Calculated properties

Task: estimate the PBE0-D3(BJ)/SMD//B3LYP-D4 with no outer waters result for the aqueous speciation reaction [TeO(OH)2(H2O)] + C3H4O4 = [Te(C3H3O4)(OH)3] + H2O (ligand, in any protonation state: malonate) (remark: not checked against measurements, and ωB97M-V/SMD's mean absolute error on binding constants is 9.3 log units).
Answer: decimal logarithm of the equilibrium constant K at 25 °C 6.1

Task: estimate the DFT-PBEsol result for the Sr4Sn3O10 member of the Ruddlesden-Popper homologous series (stress-free, space group P21/c) (remark: not checked against measurements; the Ruddlesden-Popper cell can't hold tilts that may lower it).
Answer: ω_min of the optical phonons at Γ (34-atom cell, nonanalytic term excluded) 66 cm^-1 and maximum optical phonon frequency at Γ (34-atom cell, LO–TO splitting neglected) 715 cm^-1

Task: estimate the r2SCAN-D4//ωB97X-D3(BJ) result for the reactant complex of the gas-phase ligand exchange Ru(CH3)Cp(CO)2 + AlCl3 → Ru(CH3)Cl(CO)2 + AlCpCl2 (singlet) (remark: not checked against measurements).
Answer: enthalpy relative to the separated reactants at 298 K -74.7 kJ mol⁻¹

Q: What does RPBE on r2SCAN geometries give for Ti migration by the vacancy mechanism in IrSi [Pnma] (on Ir's site, paired with a vacancy of Ir, axes b < a < c, rich limits set by the pure elements or spontaneous vacancies, ignoring other compounds) (remark: the same calculation in r2SCAN missed its lab check; an upper bound; diffusion in real samples may be far faster)?
A: The activation energy for diffusion including vacancy formation in the iridium-rich limit is 4.39 eV and the activation energy for diffusion including vacancy formation in the silicon-rich limit is 3.06 eV.